Computed values

trigonal MgNi2O3 (P-3m1, #164) by GW (G0W0 from r²SCAN) => Z_CBM 0.69